DFT results

Formula	Symmetry	Case	Functional	Result
SiC2N4	Pn-3m	Rh substituting for Si, 1 in 8	DFT (r2SCAN)	substitution energy 8.4 eV
MnCo₂Al₃	P4/mmm	-	DFT-PBEsol	bulk modulus 175 GPa